r²SCAN on r²SCAN+rVV10 geometries run on porous OSG (SiCOH) with CH3/Si = 2/3 (Si27C18O45H54 cell), one H2 molecule, in the limiting constriction of one cell, whose centre lies 2.77 Å from the nearest atom of the undistorted network, shortest contact 2.72 Å for H···H (remark: not checked against measurements; the glass is a bond-switching model; the top is approximate, as no saddle converged) finished: barrier to permeation (highest point of the easiest path through the glass, relative to the free gas) = -0.01 eV, barrier to diffusion (highest point of the easiest path through the glass, relative to the lowest site) = 0.01 eV
r²SCAN on r²SCAN+rVV10 geometries run on amorphous SiO2 (densified), one H2 molecule, at one supercell's bottleneck, ringed by 10 Si and 10 O atoms and centred 1.84 Å from the nearest atom of the empty host, with a closest H–O contact of 2.16 Å (remark: not checked against measurements; the glass is a bond-switching model) finished: barrier to permeation (highest point of the easiest path through the glass, relative to the free gas) = 0.82 eV, barrier to diffusion (highest point of the easiest path through the glass, relative to the lowest site) = 0.81 eV
rev-vdW-DF2 on r²SCAN+rVV10 geometries run on Si4O5N2 glass, one Cl2 molecule, one amorphous cell, at its Si8N3O5 ring bottleneck, nearest atom 2.13 Å from the center in the gas-free matrix, minimum penetrant–matrix distance Cl–O 2.57 Å (remark: not checked against measurements; a learned potential made the glass; for the intact gas, which may also react with the glass) finished: barrier to permeation (highest point of the easiest path through the glass, relative to the free gas) = 4.15 eV, barrier to diffusion (highest point of the easiest path through the glass, relative to the lowest site) = 3.94 eV
r²SCAN on r²SCAN+rVV10 geometries run on a-SiC:H with 42 at.% H (modeled as Si40C44H60), one Kr atom, at the migration bottleneck of one glass model, centred 1.42 Å from the nearest atom before gas insertion, tightest contact 2.28 Å from guest Kr to host H (remark: not checked against measurements; the glass is a bond-switching model) finished: barrier to permeation (highest point of the easiest path through the glass, relative to the free gas) = 3.44 eV, barrier to diffusion (highest point of the easiest path through the glass, relative to the lowest site) = 2.48 eV
PBE0-D3(BJ) on r²SCAN+rVV10 geometries run on Al2O3 glass, one He atom, at one supercell's bottleneck, ringed by 6 Al and 6 O atoms and centred 1.7 Å from the nearest atom of the empty host, with a closest He–O contact of 2.06 Å (remark: not checked against measurements; a learned potential made the glass) finished: barrier to permeation (highest point of the easiest path through the glass, relative to the free gas) = 1.34 eV, barrier to diffusion (highest point of the easiest path through the glass, relative to the lowest site) = 1.11 eV
r²SCAN+rVV10 run on organosilicate glass (SiCOH) with one methyl group to three Si (modelled as Si30C10O55H30), one CO2 molecule, at one cell's bottleneck, centred 1.24 Å from the nearest atom of the undisturbed glass, closest contact C to H 2.37 Å (remark: not checked against measurements; the glass is a bond-switching model; one of the path's saddles is unconfirmed, so the barrier may be too low) finished: barrier to permeation (highest point of the easiest path through the glass, relative to the free gas) = 0.14 eV, barrier to diffusion (highest point of the easiest path through the glass, relative to the lowest site) = 0.55 eV, zero-point correction to the barrier to permeation = 0.03 eV
rev-vdW-DF2 on r²SCAN+rVV10 geometries run on amorphous SiN:H network in which H makes up 20% of the atoms (Si44N62H26 cell), one CO molecule, at the migration bottleneck of one glass model, centred 1.47 Å from the nearest atom before gas insertion, tightest contact 1.99 Å from guest C to host H (remark: not checked against measurements; the glass is a bond-switching model; for the intact gas, which may also react with the glass; what the saddle joins is unconfirmed) finished: barrier to permeation (highest point of the easiest path through the glass, relative to the free gas) = 3.16 eV, barrier to diffusion (highest point of the easiest path through the glass, relative to the lowest site) = 2.85 eV
PBE0-D3(BJ) on r²SCAN+rVV10 geometries run on hydrogenated a-SiCN containing 21 atom % H (Si46N32C26H28 supercell), one NH3 molecule, one amorphous cell, at its Si11C5N6 ring bottleneck, nearest atom 1.79 Å from the center in the gas-free matrix, minimum penetrant–matrix distance H–N 1.85 Å (remark: not checked against measurements; the glass is a bond-switching model; for the intact gas, which may also react with the glass) finished: barrier to permeation (highest point of the easiest path through the glass, relative to the free gas) = 0.31 eV
PBE0-D3(BJ) on r²SCAN+rVV10 geometries run on organosilicate glass (SiCOH) with one methyl group to each Si (modelled as Si22C22O33H66), one triplet O2 molecule, at one cell's bottleneck, centred 1.68 Å from the nearest atom of the undisturbed glass, closest contact O to H 2.18 Å (remark: not checked against measurements; the glass is a bond-switching model; the search can miss sites where the gas takes an electron or reacts; what the saddle joins is unconfirmed; the barrier is only a lower bound for its path; a lower path may be missing; the top is approximate, as no saddle converged) finished: barrier to permeation (highest point of the easiest path through the glass, relative to the free gas) = 0.46 eV, barrier to diffusion (highest point of the easiest path through the glass, relative to the lowest site) = 0.58 eV
r²SCAN on r²SCAN+rVV10 geometries run on SiOCN glass (H atomic fraction 11%, model stoichiometry Si40O40N18C10H14), one HF molecule, at the migration bottleneck of one glass model, centred 2.16 Å from the nearest atom before gas insertion, tightest contact 2.16 Å from guest H to host N (remark: not checked against measurements; the glass is a bond-switching model; for the intact gas, which may also react with the glass; the gas only turns or shifts at the saddle) finished: barrier to permeation (highest point of the easiest path through the glass, relative to the free gas) = 0.12 eV, barrier to diffusion (highest point of the easiest path through the glass, relative to the lowest site) = 0.75 eV
r²SCAN on r²SCAN+rVV10 geometries run on ZrO2 glass, one H2 molecule, at one supercell's bottleneck, ringed by 4 Zr and 4 O atoms and centred 0.64 Å from the nearest atom of the empty host, with a closest H–O contact of 1.90 Å (remark: not checked against measurements; a learned potential made the glass; bonds of the glass change; for the intact gas, which may also react with the glass) finished: barrier to permeation (highest point of the easiest path through the glass, relative to the free gas) = 2.00 eV, barrier to diffusion (highest point of the easiest path through the glass, relative to the lowest site) = 1.61 eV
r²SCAN on r²SCAN+rVV10 geometries run on BPSG (Si28B6P4O75 model, Si:B:P = 14:3:2), one Ne atom, in the ring of 7 Si, 1 B, 3 P and 11 O atoms forming one cell's bottleneck, centered 2.42 Å from the closest atom of the undeformed glass, with a closest contact of 2.53 Å between Ne and O (remark: not checked against measurements; the glass is a bond-switching model) finished: barrier to permeation (highest point of the easiest path through the glass, relative to the free gas) = 0.23 eV, barrier to diffusion (highest point of the easiest path through the glass, relative to the lowest site) = 0.29 eV
rev-vdW-DF2 on r²SCAN+rVV10 geometries run on Si2N2O glass, one H2 molecule (remark: not checked against measurements; a learned potential made the glass) finished: barrier to permeation (highest point of the easiest path through the glass, relative to the free gas, median over 5 cells) = 1.19 eV, barrier to diffusion (highest point of the easiest path through the glass, relative to the lowest site, median over 5 cells) = 1.29 eV
r²SCAN on r²SCAN+rVV10 geometries run on amorphous sp²-bonded BN, one NH3 molecule, at one cell's bottleneck, in a ring of 9 B and 9 N atoms, centred 2.48 Å from the nearest atom of the undisturbed glass, closest contact H to N 1.96 Å (remark: not checked against measurements; the glass is a bond-switching model; for the intact gas, which may also react with the glass; the barrier is only a lower bound for its path; one of the path's saddles is unconfirmed, so the barrier may be too low; a lower path may be missing) finished: barrier to permeation (highest point of the easiest path through the glass, relative to the free gas) = 0.76 eV
r²SCAN+rVV10 run on hydrogen-containing amorphous carbon (36 at.% H, cell formula C96H54), one CH4 molecule, in the limiting constriction of one cell, whose centre lies 1.65 Å from the nearest atom of the undistorted network, shortest contact 1.74 Å for H···H (remark: not checked against measurements; the glass is a bond-switching model) finished: barrier to permeation (highest point of the easiest path through the glass, relative to the free gas) = 2.11 eV, barrier to diffusion (highest point of the easiest path through the glass, relative to the lowest site) = 2.56 eV, zero-point correction to the barrier to permeation = 0.16 eV
r²SCAN on r²SCAN+rVV10 geometries run on organosilicate glass (SiCOH) with 25% of its bridges as Si-CH2-Si (Si32C16O48H32 model), one HCl molecule, one amorphous cell, at its Si10C3O7 ring bottleneck, nearest atom 1.3 Å from the center in the gas-free matrix, minimum penetrant–matrix distance H–O 1.71 Å (remark: not checked against measurements; the glass is a bond-switching model; the top is approximate, as no saddle converged) finished: barrier to permeation (highest point of the easiest path through the glass, relative to the free gas) = 1.34 eV, barrier to diffusion (highest point of the easiest path through the glass, relative to the lowest site) = 1.61 eV